{"formula": "wurtzite AlN(0001) capacitor with short-circuited W(110) electrodes", "case": "8 cation planes thick, bcc W strained to fit the film, abrupt single-domain model, polarized from bottom to top, with one N vacancy in the layer of cation plane 3 from the bottom, one per 42 Å², neutral cell, planes counted from the interface that the polarization points away from", "xc": "r2SCAN+rVV10", "remark": "not checked against measurements", "density of states at the Fermi level in cation plane 1 [per eV per cation]": 0.010, "density of states at the Fermi level in cation plane 2 [per eV per cation]": 0.0011, "density of states at the Fermi level in cation plane 3 [per eV per cation]": 0.00065, "density of states at the Fermi level in cation plane 4 [per eV per cation]": 4.8e-05, "density of states at the Fermi level in cation plane 5 [per eV per cation]": 4.2e-05, "density of states at the Fermi level in cation plane 6 [per eV per cation]": 0.00048}
{"formula": "orthorhombic (Pca2_1) HfO2(001) ferroelectric capacitor with Mo(110) electrodes at zero bias", "case": "8 cation planes thick, bcc Mo strained to fit the film, abrupt single-domain model, polarization counted from cubic fluorite, with 1 O added for each outermost cation at its top interface, polarized toward the top interface, planes counted from the interface that the polarization points away from", "xc": "r2SCAN+rVV10", "remark": "not checked against measurements", "density of states at the Fermi level in cation plane 1 [per eV per cation]": 0.099, "density of states at the Fermi level in cation plane 2 [per eV per cation]": 0.0046, "density of states at the Fermi level in cation plane 3 [per eV per cation]": 0.00028, "density of states at the Fermi level in cation plane 4 [per eV per cation]": 2e-05, "density of states at the Fermi level in cation plane 5 [per eV per cation]": 1.5e-05, "density of states at the Fermi level in cation plane 6 [per eV per cation]": 0.00023}
{"formula": "short-circuited VN(111)/ZnO(0001)/VN(111) capacitor with a wurtzite film and V-terminated electrodes", "case": "8 cation planes thick, rock-salt VN strained to fit the film, single domain, planes counted from the interface that the polarization points away from", "xc": "r2SCAN+rVV10", "remark": "not checked against measurements; an electrode reconstructed; an interface reacted", "density of states at the Fermi level in cation plane 1 [per eV per cation]": 0.053, "density of states at the Fermi level in cation plane 2 [per eV per cation]": 0.0062, "density of states at the Fermi level in cation plane 3 [per eV per cation]": 0.0020, "density of states at the Fermi level in cation plane 4 [per eV per cation]": 0.00098, "density of states at the Fermi level in cation plane 5 [per eV per cation]": 0.00074, "density of states at the Fermi level in cation plane 6 [per eV per cation]": 0.0039}
{"formula": "shorted HfO2 FeCAP (Pca21 phase, (001) orientation) with RhAl(110) on both sides", "case": "8 cation planes thick, CsCl-type RhAl strained to fit the film, abrupt single-domain model, polarization counted from cubic fluorite, polarized from bottom to top, with one O moved from the film's outermost layer into the electrode at the top interface, one per 79 Å², neutral cell, planes counted from the interface that the polarization points away from", "xc": "r2SCAN+rVV10", "remark": "not checked against measurements; an electrode reconstructed", "density of states at the Fermi level in cation plane 1 [per eV per cation]": 0.078, "density of states at the Fermi level in cation plane 2 [per eV per cation]": 0.0043, "density of states at the Fermi level in cation plane 3 [per eV per cation]": 0.00027, "density of states at the Fermi level in cation plane 4 [per eV per cation]": 2.3e-05, "density of states at the Fermi level in cation plane 5 [per eV per cation]": 2.9e-05, "density of states at the Fermi level in cation plane 6 [per eV per cation]": 0.00034}